Computed values

| Compound | Space group | Theory | Computed E_gap [eV] |
|---|---|---|---|
| Ag2BiNi2V2O8(AsO4) | Cc, No. 9 | r²SCAN+U | 2.36 |
| magnesium cadmium selenide Mg3Cd5Se16 | P1, No. 1 | HSE06 hybrid DFT | 1.86 |